In2NbO5 (space group No. 62); r2SCAN; volume: 12.8 Å³ per atom
CaPd2Cd2 (space group No. 139); r2SCAN; volume: 21.6 Å³ per atom
BaSi2Se5 (space group No. 62); r2SCAN+rVV10; volume: 26.4 Å³ per atom
ThNbN3 (space group No. 161); r2SCAN; volume: 13.4 Å³ per atom
ScZrN (space group No. 109); r2SCAN; volume: 16.2 Å³ per atom
CuNiS4 (space group P21/c); r2SCAN; volume: 15.7 Å³ per atom
CoTaO4 (space group No. 13); r2SCAN; volume: 10.0 Å³ per atom
NaPt (space group No. 194); r2SCAN; volume: 16.5 Å³ per atom